Task: estimate the r2SCAN meta-GGA result for the Zr<sub>3</sub>Co<sub>2</sub>Ga<sub>4</sub> (010) surface (C2/m) (8.1 Å film).
Answer: density of states within about 0.2 eV of the Fermi level 0.684 states/eV per atom

Task: estimate the mBEEF result for Mo<sub>3</sub>N<sub>2</sub> (R-3m).
Answer: density of states within about 0.2 eV of the Fermi level 0.513 states/eV per atom